DFT results

- GdRhP [I41md]: PET-OMat-S (machine-learned potential) (remark: without LO-TO splitting) highest zone-center phonon frequency 354 cm-1
- Ni3Te4 [R-3m]: MACE-MPA-0 (machine-learned potential) (remark: without LO-TO splitting) highest zone-center phonon frequency 182 cm-1